formula	case	theory	remark	result
N occupying the oxygen site in underdense a-InGaZnO4 (ρ = 5.24 g cm⁻³)	at an O site with original bond lengths of 1.86 and 1.88 Å (Ga–O) and 2.04 Å (Zn–O)	HISS	a learned potential made the glass; not checked against measurements, and a related check on crystals missed; a single hole may be bound too weakly; one site in one model	effective U of the defect 1.00 eV
Ru(0001) with a quarter monolayer of atomic oxygen adsorbed at hcp hollows in a (2×2) arrangement	surface O atom (bonded to Ru, and to W of the adsorbate; 0.8 Å above the adsorbate-free surface's top heavy atom) beside intact adsorbed WF6, adsorption density 0.99 nm⁻²	r²SCAN+rVV10	partly dissociated, with a bond stretched by over 18%; a bond of the surface opens	d(O–Ru) 2.00 Å; r(O_surf–W_ads) 1.79 Å